Calculated properties

## I1 P1 Zn2 [#160]
PBE+D3(BJ) results
lowest optical phonon at the zone centre (negative if imaginary): 46.12 cm⁻¹

## HfWCN [P3m1]
PET-OMAD-S (machine-learned potential) results
lowest optical phonon at the zone centre (negative if imaginary): 124.2 cm⁻¹

## C1 Cr2 N1 Nb2 [#11]
MACE-MPA-0 (machine-learned potential) results
lowest optical phonon at the zone centre (negative if imaginary): 132.7 cm⁻¹

## Ge1 Ni1 Si1 Ti1 [#31]
MACE-MPA-0 (machine-learned potential) results
lowest optical phonon at the zone centre (negative if imaginary): 82.07 cm⁻¹

## ordered Mg₀.₈Cd₀.₂Se [#160]
PBE results
lowest optical phonon at the zone centre (negative if imaginary): 29.29 cm⁻¹

## Cu4 Ni1 [#12]
MACE-MPA-0 (machine-learned potential) results
lowest optical phonon at the zone centre (negative if imaginary): 128.4 cm⁻¹

## Fe2 Pd1 Ru1 [#123]
MACE-MPA-0 (machine-learned potential) results
remark: not the ground state
lowest optical phonon at the zone centre (negative if imaginary): 112.1 cm⁻¹

## Fe1 Li1 N1 [#186]
PET-OMat-S (machine-learned potential) results
lowest optical phonon at the zone centre (negative if imaginary): 58.41 cm⁻¹

## Co2 Cu1 [#10]
MEAM (force field) results
lowest optical phonon at the zone centre (negative if imaginary): 120.7 cm⁻¹

## Al1 In3 N6 Sc2 [#12]
PBEsol results
lowest optical phonon at the zone centre (negative if imaginary): 116.5 cm⁻¹
mean electronic relative permittivity: 8.798
long-wavelength refractive index (mean over directions): 2.966

## ordered NiGe₀.₅Si₀.₅ [#26]
PBEsol results
lowest optical phonon at the zone centre (negative if imaginary): 125.4 cm⁻¹

## Al3 Co1 Ni2 [#11]
MEAM (force field) results
remark: doubtful: it relaxed to a cell whose proportions differ from the given one's by over 8%
lowest optical phonon at the zone centre (negative if imaginary): 87.75 cm⁻¹